Task: estimate the r²SCAN result for VMnCr (Cmmm, orthorhombic) (1:1 superlattice).
Answer: mean distance from Mn to its 8 nearest neighbours 2.459 Å